crystal, symmetry, functional, result
LaAgOSe, #129, DFT (r2SCAN), first-order pressure coefficient of the electronic gap 32.1 meV/GPa; theoretical band gap volume deformation potential -2.30 eV; theoretical hydrostatic deformation potential of the lowest direct gap (dE/d ln V) -2.30 eV; bulk modulus B 71.5 GPa
ScIn2Ga, #123, DFT (r2SCAN), worst-axis ρ_0λ 13.2 ×10⁻¹⁶ Ω m²
Mn3Pt4Zn, #47, DFT (r2SCAN), μ_0M_s 0.48 T; P(E_F) -19 %
La4ZrN4, #166, r2SCAN+rVV10, L* 51; CIELAB a* 24; b* coordinate in CIELAB colour space -8; CIELAB chroma C* 25
HfAgSi, #187, DFT (r2SCAN), Hf-site V_zz -19.6 ×10²¹ V/m²; EFG asymmetry parameter η at the Hf site 0.00; absolute value of eQV_zz/h at the hafnium nucleus 1598 MHz; highest Hf NQR frequency 342 MHz; Ag-site V_zz 0.07 ×10²¹ V/m²; EFG asymmetry parameter η at the Ag site 0.00
PdPtBi4, #123, r2SCAN+rVV10, ε_2 at 3 eV excluding the intraband (Drude) term 12; ε_2 at 5 eV excluding the intraband (Drude) term 8.8
YAg2ScSe4, #10, DFT (r2SCAN), shear modulus G 16.1 GPa; Young modulus 44.5 GPa; negative ratio of transverse to axial strain 0.38; ρ_calc 5.97 g cm⁻³; bulk modulus B 63.2 GPa; universal anisotropy index A^U 4.4
NaLiGeBr4, Imma, r2SCAN+rVV10, ΔE_f -1.22 eV atom⁻¹
Ag4PdF7, #1, DFT (r2SCAN), shear modulus G 10.0 GPa; Young modulus 28.6 GPa; negative ratio of transverse to axial strain 0.43; ρ_calc 6.48 g cm⁻³; bulk modulus B 62.7 GPa; universal anisotropy index A^U 2.8
RbBaPSe4, #11, r2SCAN+rVV10, b-axis electron effective mass 0.52 m_0; m_e* at 2° from [10−1] 0.93 m_0; m_e* at 18° from [101] 1.7 m_0
Tl3Mg2PaSe6, #12, r2SCAN+rVV10, electron DOS mass m_de 16 m_0; effective conduction band density of states (300 K) 1.6e+21 per cm³; splitting between the lowest and second-lowest conduction bands 0.05 eV; hole mass 0.60 m_0; hole density-of-states effective mass 0.83 m_0; valence-band effective DOS at room temperature 1.9e+19 per cm³
CsCaIBr2, #140, r2SCAN+rVV10, Bader volume averaged over Cs sites 40.3 Å^3; Bader volume averaged over Ca sites 13.8 Å^3; Bader volume averaged over I sites 53.1 Å^3; Bader volume averaged over Br sites 42.3 Å^3
Sr2GaN, #62, r2SCAN+rVV10, cell volume per atom 24.1 Å³ per atom
K2U3WO12, #2, r2SCAN+U shifted to the HSE06 gap, refractive index in the long-wavelength limit 1.94; high-frequency dielectric constant 3.78; index of refraction n for 589 nm light 2.00; long-wavelength Δn 0.025; Δn(589 nm) 0.021; Abbe number 21
Mg3Zr2Pt2, #166, DFT (r2SCAN), Re(ε) at 633 nm 4.7; ε_2 at 633 nm 17
Rb2Li3I5, #12, r2SCAN+rVV10, ΔE_f -1.51 eV atom⁻¹
AgF2, Cmce, r2SCAN+rVV10, net spin moment 0.00 μB per atom
Sr3Ag4Sn4, Immm, DFT (r2SCAN), L* 76; CIELAB a* 8; b* coordinate in CIELAB colour space 7; CIELAB chroma C* 10
Cu6InGa, #25, DFT (r2SCAN), R at λ = 450 nm 40 %; R at λ = 550 nm 66 %; R at λ = 633 nm 87 %; R at λ = 650 nm 88 %
GeAs4Se7, #164, r2SCAN+rVV10, Ge 4s electron count per atom (filled states) 1.8; DOS-weighted average of E − E_VBM over occupied Ge 4s states -6.91 eV; Ge 4p electron count per atom (filled states) 2.0; As 4s electron count per atom (filled states) 1.9; DOS-weighted average of E − E_VBM over occupied As 4s states -10.50 eV; As 4p electron count per atom (filled states) 2.7
Ag3In4, #191, DFT (r2SCAN), R at λ = 450 nm 82 %; R at λ = 550 nm 82 %; R at λ = 633 nm 85 %; R at λ = 650 nm 85 %
RbIrF6, R-3m, DFT (r2SCAN), size of the spin moment per iridium atom with spin-orbit interaction included 0.77 Bohr magnetons
NaEuPd4, F-43m, DFT (r2SCAN), cell volume per atom 18.6 Å³ per atom
K2Sn(NH2)6, #148, DFT (r2SCAN), valence-band separation E_v1 − E_v2 0.00 eV